Calculated properties

Calculations on MgCd4S4Te (R3m) with r²SCAN yield a calculated Eg (direct) of 0.438 eV. Calculations on ordered PtS1.25Te0.75 (Pm) (sheared by +1.5% between the [100] and [010] axes) with LDA yield a DOS near EF (about ±0.4 eV) of 0.296 states/eV per atom. Calculations on IrRh5Al8 intermetallic (P2/m) with GGA-PBEsol yield a V/N of 14.7 Å³/atom. Calculations on VPt3 intermetallic (P63/mmc) (non-spin-polarized) with HSE yield a DOS near EF (about ±0.2 eV) of 0.834 states/eV per atom and an energy relative to the ferromagnetically initialized configuration of 288.9 meV per V atom. With GGA-PBEsol, we obtain for the calcium bismuth zirconium oxide CaBi2ZrO6 (R3) (under 8 GPa) an onset of the high-absorption region (α ≥ 10/μm) of 3.153 eV, a 589 nm reflectivity of 21.10 %, a n(589 nm) of 2.699, an extinction coefficient at 589 nm of 0.000, a n(193 nm) of 2.040 and an extinction coefficient at 193 nm of 1.979. Calculations on C4MnNS5 (C2/c) (under 2 GPa) with LDA yield an effective mass of electrons of 2.05 mₑ. With vdW-DF3-opt1, we obtain for Hf2Pt2GaBi intermetallic (P-4m2) a C13 of 112.4 GPa, a C33 of 205.7 GPa, a C44 of 61.33 GPa, a νH of 0.328, a speed of sound (longitudinal, polycrystalline) of 3.992 km s⁻¹ and a shear sound speed (polycrystalline) of 2.020 km s⁻¹. Calculations on MgLaZn2In intermetallic (F222) (ordered F222 structure) with MACE-MPA-0 (machine-learned potential) yield a GH of 33.12 GPa, a Young's modulus E in the Hill approximation of 83.42 GPa, a max. Γ phonon freq. (computed cell) of 236.6 cm-1, an E − E(I-4m2 ordering) of 9.158 meV per atom, a νH of 0.260 and a speed of sound (longitudinal, polycrystalline) of 4.150 km s⁻¹. Calculations on cubic niobium nitride (cell parameters taken from HfN) with GGA-PBEsol (remark: doubtful) yield a DOS near EF (about ±0.2 eV) of 0.491 states/eV per atom. With r²SCAN, we obtain for Mg6Te5Se (C2/m) a calculated Eg (direct) of 1.055 eV. With PET-OMat-S (machine-learned potential), we obtain for the iron manganese titanium oxide FeMn2TiO6 (R3) a compression modulus of 154 GPa. Calculations on RuCu3Co5 (I-4m2) with r²SCAN yield a net magnetization of 1.24 μB/atom. With HSE, we obtain for the silver thallium zirconium sulfide Ag3TlZrS4 (P-43m) (under biaxial strain of +1% in the (001) plane, other dimensions fixed) a calculated Eg (direct) of 3.447 eV, a directionally averaged hole effective mass (harmonic mean) of 0.828 mₑ, a ΔE vs. the undeformed cell of 1.110 meV per atom and a mean biaxial stress (tension positive) of 0.708 GPa. Calculations on Cr5Rh intermetallic (P4/mmm) with r²SCAN (remark: doubtful) yield a lattice constant a of 2.968 Å, a length of lattice vector c of 9.011 Å, a calculated density of 7.593 g/cm^3 and a mean NN distance of 2.561 Å. Calculations on the barium lanthanum oxide BaLa2O4 (Cmcm) (under uniaxial strain of +1.5% in the [100] direction, other dimensions fixed) with r²SCAN (remark: doubtful) yield a directionally averaged hole effective mass (harmonic mean) of 1.801 mₑ. Calculations on Sr2YScAu4Zn4 (C2/m) with vdW-DF3-opt1 yield a calculated band gap Eg of 0.00 eV.